Calculated properties

* 2H-MoS2 [P63/mmc], O on S's site next to P on S's site, 2H polytype, at the measured lattice, charge -1, atom: Mo with 1 O at 2.06 Å, 4 S at 2.39 to 2.42 Å and 1 P at 2.44 Å, 2.1 Å from the defect: HSE06 ΔSCF on r2SCAN geometries (remark: such values missed their lab check, which had only other elements) E_B(Mo 3d) − E_B(Mo 3d, perfect crystal) -0.49 eV